At the B2GP-PLYP-D3(BJ)//ωB97X-D3(BJ) level, the gas-phase dissociation BH(OiPr) → BH + OiPr (remark: not checked against measurements) shows a dissociation energy at 0 K of 5.30 eV. According to r2SCAN-D4//ωB97X-D3(BJ), the gas-phase dissociation AlH(vinyl) → Al(vinyl) + H (remark: not checked against measurements) has a dissociation energy at 0 K of 2.20 eV. According to CCSD(T)//ωB97X-D3(BJ), HfHF3 → HfHF2 + F (gas phase) (remark: not checked against measurements) has a dissociation energy at 0 K of 7.15 eV. At the CCSD(T)//ωB97X-D3(BJ) level, the gas-phase dissociation InMe2(NH3) → InMe(NH3) + CH3 (remark: not checked against measurements) shows a dissociation energy at 0 K of 1.23 eV.